crystal & system & functional & remark & result \\
\hline
protolytic cleavage of a ligand from TaI5 by (CH3)2NNH2 yielding Ta(CH3N(CH3)NH)I4 and HI in the gas phase & - & PW6B95-D3(BJ)//ωB97X-D3(BJ) & the same calculation in ωB97M-V missed its lab check on transition metals' reaction enthalpies & enthalpy change of the reaction at 298 K -35.0 kJ/mol \\
AlAs (F-43m) with a substitutional silicon concentration of 1.4×10²¹ cm⁻³ (6.25% of the aluminum sublattice) & periodically doped with neutral impurities, r2SCAN cell parameters from before doping, excluding SOC & r²SCAN & not checked against measurements; the Fermi level is uncertain & EF − EC 0.403 eV \\
aqueous cleavage of the Si-C bond of Si(OH)2F-CH2SiH3 (a cluster model of SiC or SiCO) by OH⁻ with N(CH3)4⁺ & extra explicit H2O: 3, etchant: 1 mol/L, preassociated, mechanism: associative & ωB97M-V/SMD//B3LYP-D4 & this method missed its lab check & ΔE_elec of the reactant complex vs. separated reactants -95.9 kJ/mol; electronic energy of the Si–O bond-forming first transition state with respect to the separated reactants -39.9 kJ/mol; E_elec rel. to isolated reactants (INT, adduct) -88.1 kJ/mol; ΔE(TS2, Si–C cleavage + H transfer) vs. separated reactants 18.8 kJ/mol; Eel(product complex) − Eel(separated reactants) -167.4 kJ/mol \\
amorphous gallium-zinc oxide (1:5 Ga:Zn) & O atom (bonded to 1 Ga and 3 Zn; to 1 Ga and 2 Zn without the defect; 2.89 Å from the defect) at an O vacancy holding one H (charge +1; as H on metal; the missing O was bonded to 4 Zn; nearest metals Zn at 1.6 Å, Zn at 2.0 Å, Zn at 2.1 Å, Zn at 2.9 Å and Zn at 3.5 Å) & r²SCAN & not checked against measurements; a learned potential made the glass; without the cell's charged background, about 0.2 eV higher per unit of positive charge; with the core hole its sign may differ & initial-state oxygen 1s core-electron binding energy minus its mean value in the film without defects -0.27 eV; defect-induced initial-state shift in the O 1s binding energy of the same atom 0.11 eV \\
clean Pd(111) & reaction H2 → H* + H* (dissociative adsorption), surface cell area 1.05 nm² & r2SCAN+rVV10 & not checked against measurements; r2SCAN+rVV10's magnetism here may be an artefact & pre-reaction adsorption energy, negative when bound -0.36 eV; energy change on going from the separated reactants to the product -1.22 eV; E(product, best site found) − E(separated reactants) -1.27 eV \\
Si(110) with an on-top H monolayer (one per top Si) plus an additional 0.8 HF per nm² & recoil ejection of F from the surface, PKA: outermost F with 1 F–Si bond to the surface, E_PKA = 7.243 eV, direction: outward normal, cell: 1.25 nm², temperature: 0 K, one trajectory & r2SCAN molecular dynamics & - & maximum force opposing ejection of the F atom 3.85 eV/Å; F height change z − z0 at the peak restoring force 0.45 Å; emission angle with respect to the normal at the moment the fluorine escapes the surface 17 °; in-plane kinetic energy of F on leaving the surface 0.08 eV; instantaneous kinetic energy of the substrate atoms as the F breaks clear 0.32 eV; displacement of the most displaced slab atom as the fluorine atom clears the surface 1.22 Å \\
dissociation of adsorbed SiH2(CH3)2 into adsorbed SiH(CH3)2 and H on Co(0001) & - & rev-vdW-DF2 & not checked against measurements & ΔE of reaction with adsorbates at infinite separation -1.71 eV \\
bare, unpassivated (111) Cu2O & O atom (in CH3O3S; bonded to S, and to Cu of the surface) of reacted MeSO3H (split into CH3O3S (on Cu) and H (on O)), areal coverage of 0.81 per square nanometer & r2SCAN ΔSCF on r2SCAN+rVV10 geometries & not checked against measurements; another termination may be more stable; the surface is metastable, as it has a lower form; includes a rearrangement of the slab; other products may be lower & O 1s binding energy minus that of O bonded to S in gaseous CH3SO3H -1.33 eV; initial-state part of the O 1s shift (relative to O bonded to S in gaseous MeSO3H) 0.84 eV; final-state (screening) part of the O 1s shift (relative to O bonded to S in gaseous MeSO3H) -2.17 eV \\
bare CoSi2(111), ending in a Si-Co-Si trilayer & ordered monolayer of the phosphonic acid C18H39O3P (R-PO(OH)2 → RPO3H* + ½ H2, R = octadecyl) & r2SCAN+rVV10 on rev-vdW-DF2 geometries & this kind of calculation missed its lab check; at one density or more, a proton has passed between the heads, so the equation gives their average form; at one density or more, includes a rearrangement of the surface & packing density with the lower energy per molecule (3.28 vs. 4.1) 4.10 molecules/nm² \\
amorphous InGaZnO4 with 6.9 OH per nm² & reaction O-H* + SiHCl3 → O-SiHCl2* + HCl (first ligand exchange), 1.16 nm² cell & r2SCAN+rVV10 & this method missed its lab check on barriers; a higher saddle may lie on the way; one patch of a glass that a learned potential made; other bonds change too & ΔE‡ relative to the adsorbed reactants 1.02 eV; effective barrier with desorption included (largest climb from any state to a later one along the reaction path) 1.02 eV \\
C-type scandium oxide & H(i)-H(i) complex, charge 0, C1 symmetry, local vibrational mode: the highest of 4, mainly a stretch of H-H & RPBE at r2SCAN's lattice & the structure may be metastable in r2SCAN & harmonic wavenumber 4219 cm⁻¹ \\
gas-phase dissociation Si(nPr)(OMe)3 → Si(nPr)(OMe)2 + OCH3 & - & CCSD(T)//ωB97X-D3(BJ) & not checked against measurements & 0 K bond dissociation energy 5.33 eV \\